DFT results

crystal & symmetry & case & functional & remark & result \\
\hline
La$_{2}$NiVO$_{6}$ & R-3, rhombohedral & at 4.5 GPa & LDA & - & calculated energy band gap 0.00 eV \\
Al2B6N5P3 & P3m1 & -2% uniaxial strain along [1-100] & HSE06 & - & onset energy of strong light absorption (abs. coeff. 10/μm) 4.306 eV; power reflection coefficient at 589 nm 19.68 %; real refractive index (589 nm) 2.595; k (589 nm) 0.015; real refractive index (193 nm) 3.234; k (193 nm) 0.964 \\
ordered Hf$_{0.25}$Ti$_{0.75}$O$_{2}$ & C2/m, monoclinic & - & SCAN & doubtful: it includes the strain energy of another functional's geometry & formation enthalpy -3.50 eV per atom \\
MnS$_{6}$F$_{2}$ & C2/m, monoclinic & spins ferromagnetic & DD-r2SCANH & - & calculated energy band gap 2.95 eV \\
Ba$_{3}$Pd$_{2}$Zn$_{2}$ & Immm, orthorhombic & - & PBEsol & - & electronic DOS in a window of about ±0.2 eV centered on the Fermi energy 0.584 states/eV per atom \\
TiAsO$_{4}$F & C2/m, monoclinic & - & PBEsol & doubtful & average electron effective mass 4.80 m₀ \\
Sc$_{2}$CrAuC & Cmmm, orthorhombic & spins up-up-down & r²SCAN & - & electronic DOS in a window of about ±0.4 eV centered on the Fermi energy 0.453 states/eV per atom; DOS spin polarization near E$_{F}$ 2.63 %; highest spin moment of any atom 2.259 μ_B \\
PtSn$_{4}$ & Ccce, orthorhombic & - & PBEsol & - & formation enthalpy -0.33 eV per atom \\
C$_{4}$Cl$_{3}$CoO$_{4}$Si & R3, rhombohedral & - & HISS & - & average electron effective mass 4.11 m₀ \\
C$_{6}$H$_{14}$Cl$_{2}$N$_{2}$O$_{2}$Zn & P-1, triclinic & at 6 GPa & rVV10 & doubtful & reciprocal of the direction-averaged inverse hole effective mass 4.071 m₀ \\
VTaFe$_{4}$ & F-43m, cubic & - & r²SCAN & doubtful: the cells may be in different spin or electronic states, so their differences needn't come from the stated change & bulk modulus 177 GPa \\
ordered Hf$_{0.75}$Zr$_{0.25}$O$_{2}$ & P-4m2, tetragonal & - & PBEsol & - & average electron effective mass 0.93 m₀ \\